Computed values

r2SCAN meta-GGA predicts that an O atom (neighbours Zn at 1.83 Å (which has 4 O), Zn at 1.91 Å (4 O), Zn at 1.92 Å (4 O)) in amorphous InGaZnO_x (In/Ga/Zn molar ratio 1/1/2) (quenched, defect-free, sample ID 1) (remark: not checked against measurements; a learned potential made the glass) has an initial-state chemical shift of the O 1s binding energy from its mean in the defect-free film of -0.69 eV.
r2SCAN with semicore states gives an In atom (bonded to 5 O at 2.12 to 2.18 Å) in low-density a-InGaZnO4 (ρ = 4.75 g/cm³) (quenched, defect-free, sample ID 3) (remark: such values missed their lab check, which had only other elements; a learned potential made the glass) a ¹¹⁵In nuclear quadrupole coupling constant (C_Q) of -52 MHz.
ωB97M-V/SMD//B3LYP-D4 with 12 explicit outer waters gives the complex formation step Cu(H2O)6²⁺ + Br⁻ ⇄ CuBr(H2O)4⁺ + 2 H2O in aqueous medium (remark: this method missed its lab check; the method's mean absolute error on like measurements is 1.8 log units) a common logarithm of the equilibrium binding constant at 25 °C of 1.2 and a standard reaction Gibbs energy at 25 °C of -7.0 kJ/mol.
rev-vdW-DF2 predicts that OCFO adsorbed on Cu(111) has a minimum adsorbate–surface O–Cu distance of 2.01 Å, an O–C bond length in the adsorbate of 1.25 Å and a C–F bond length in the adsorbate of 1.35 Å.
PBE0-D3(BJ)//ωB97X-D3(BJ) predicts that Cl atom elimination from Ge(GeH3)Cl3 upon gas-phase electron capture to leave the Ge(GeH3)Cl2⁻ anion (remark: not checked against measurements) has a thermodynamic threshold energy at 0 K of 0.80 eV.
r2SCAN meta-GGA gives an O atom (bonded to 1 In, 1 Ga and 2 Zn; 3.42 Å from the defect) at interstitial H (charge +1; as a hydroxyl; nearest metals Zn at 2.3 Å, Ga at 2.4 Å, Ga at 2.7 Å, Zn at 2.8 Å and Zn at 3.2 Å) in amorphous InGaZnO_x (In/Ga/Zn molar ratio 1/1/4) (remark: such values missed their lab check; a learned potential made the glass; includes a lasting rearrangement of the glass) a C_Q (e²qQ/h) of ¹⁷O of -2.07 MHz and an asymmetry ηQ of the quadrupole coupling tensor of 0.85.
LAK on r2SCAN geometries gives a Ga atom (bonded to 4 O at 1.80 to 2.00 Å) in amorphous InGaZnO_x (In/Ga/Zn molar ratio 1/4/1) (quenched, defect-free, sample ID 2) (remark: such values missed their lab check; a learned potential made the glass; the sign means little, as η is near 1) a C_Q (e²qQ/h) of ⁷¹Ga of -25.6 MHz.
harmonic transition-state theory on r2SCAN+rVV10//rev-vdW-DF2 predicts that the reaction RuF5* + AlH3* → AlH3F* + RuF4* on Ru(0001) (remark: the same calculation in rev-vdW-DF2 missed its lab check on barriers) has a log10 of the site-normalized forward rate constant in s⁻¹ at unit coverages, 200 °C of 9.9, a log10 of the site-normalized forward rate constant in s⁻¹ at unit coverages, 300 °C of 10.4, a log10 of the site-normalized forward rate constant in s⁻¹ at unit coverages, 400 °C of 10.8 and a log10 of the reverse rate constant in s⁻¹ at 300 °C, per site at unit coverages of -10.6.